{"formula": "Ba2NbMoO6", "sg": "Fm-3m", "case": "at 20 GPa", "xc": "DFT-PBEsol", "remark": "not the ground state", "magnetic moment per atom [μ_B/atom]": 0.0}
{"formula": "CrSCl", "sg": "Pmmn", "case": "+1% biaxial strain in the (001) plane, other dimensions held", "xc": "DFT-HSE06", "magnetic moment per atom [μ_B/atom]": 1.0}
{"formula": "KPrO2", "sg": "R-3m", "xc": "DFT-HSE06", "magnetic moment per atom [μ_B/atom]": 0.5}
{"formula": "Cr2Fe3Co2", "sg": "Cm", "xc": "DFT-PBEsol", "magnetic moment per atom [μ_B/atom]": 1.0}
{"formula": "CrFe3", "sg": "Pm-3n", "xc": "PBEsol+SOC", "remark": "doubtful", "magnetic moment per atom [μ_B/atom]": 1.4}
{"formula": "Mn3N2", "sg": "I4/mmm", "case": "+2% biaxial strain in the (001) plane, other dimensions held", "xc": "OFR2", "remark": "not the ground state; doubtful: a control may not isolate what it is meant to, or may not be quite as described", "magnetic moment per atom [μ_B/atom]": 1.7}
{"formula": "CdCoO2", "sg": "P4/nmm", "xc": "PBEsol+SOC", "remark": "not the ground state", "magnetic moment per atom [μ_B/atom]": 0.8}
{"formula": "Na3NiO2", "sg": "P4_2/mnm", "case": "spins alternating (001) planes", "xc": "DFT-r2SCAN", "magnetic moment per atom [μ_B/atom]": 0.0}
{"formula": "Co3N", "sg": "P6_322", "case": "+1.6% biaxial strain in the (10-10) plane", "xc": "DFT-PBEsol", "magnetic moment per atom [μ_B/atom]": 0.6}
{"formula": "LaCmBr3Cl3", "sg": "P-6", "case": "-1.5% uniaxial strain along [11-20]", "xc": "MVS", "magnetic moment per atom [μ_B/atom]": 0.9}
{"formula": "MnTaMoIr", "sg": "F-43m", "xc": "SCAN", "remark": "doubtful", "magnetic moment per atom [μ_B/atom]": 0.8}
{"formula": "Ta3Nb2CrC6", "sg": "P3m1", "xc": "SCAN+rVV10", "magnetic moment per atom [μ_B/atom]": 0.2}